DFT results

compound & symmetry & functional & magnetic moment [μ_B/atom] \\
\hline
AuCo$_3$La$_2$Si$_4$ & P$\bar{4}$m2, No. 115 & GGA-PBE & 0.2 \\